- CuAg in R$\bar{3}$m, Ni dopant on a Cu site (NiCu) (site 2 of 3), dopant: Ni, 6.67%: PBEsol DOS within ~0.4 eV of E$_F$ 0.323 states/eV per atom
- MnZr$_3$Sc$_3$As$_2$ in P31m, neutral Zr interstitial (Zr$_\text{i}$), 27-atom supercell: r²SCAN DOS within ~0.4 eV of E$_F$ 0.849 states/eV per atom
- AgAu$_3$Sr$_2$ in Cm, neutral Sr vacancy defect (VSr) (site 2 of 2), 24-atom supercell: r²SCAN DOS within ~0.4 eV of E$_F$ 0.283 states/eV per atom
- Ni$_3$CoFe$_6$ in P4mm: r2SCAN+rVV10 DOS within ~0.4 eV of E$_F$ 0.705 states/eV per atom, electron spin polarization in an energy window around E$_F$ -63.26 %, maximum site-projected spin moment 2.953 Bohr magnetons
- Al$_4$InZn$_3$Sr$_2$ in P$\bar{4}$m2, neutral In on the Al site (InAl) (site 2 of 3), 30-atom supercell: HSE12s DOS within ~0.4 eV of E$_F$ 0.284 states/eV per atom
- MgCu5 in F-43m: r²SCAN DOS within ~0.4 eV of E$_F$ 0.343 states/eV per atom
- BiOsBaO$_6$ in P312: r²SCAN DOS within ~0.4 eV of E$_F$ 0.295 states/eV per atom, electron spin polarization in an energy window around E$_F$ 87.62 %, maximum site-projected spin moment 0.620 Bohr magnetons
- Ga$_4$NiRuY$_2$ in Amm2, Ta dopant on an Y site (TaY) (next to 10 Ga and 3 Ni), 1 of 8 replaced: r2SCAN+SOC DOS within ~0.4 eV of E$_F$ 0.558 states/eV per atom
- Ga$_3$Ag$_8$Ba$_3$ in P$\bar{1}$, La dopant on a Ba site (LaBa) (17-fold site), 1 of 6 replaced: PBEsol DOS within ~0.4 eV of E$_F$ 0.494 states/eV per atom
- TiFe2Co5 in I4/mmm: r2SCAN-L (remark: doubtful) DOS within ~0.4 eV of E$_F$ 0.847 states/eV per atom, electron spin polarization in an energy window around E$_F$ -44.90 %, maximum site-projected spin moment 2.697 Bohr magnetons
- VNi$_2$S$_4$ in Imma: v2-sregTM DOS within ~0.4 eV of E$_F$ 0.483 states/eV per atom, electron spin polarization in an energy window around E$_F$ 30.52 %, maximum site-projected spin moment 1.171 Bohr magnetons
- Sc3Pt2Al in C2/m: SG4 DOS within ~0.4 eV of E$_F$ 0.636 states/eV per atom